Simulation summary

Na2BrF in P4/mmm / MS2 (remark: doubtful: it includes the strain energy of another functional's geometry) / ΔE_mix vs. Fm-3m NaF and Fm-3m NaBr 212.8 meV/atom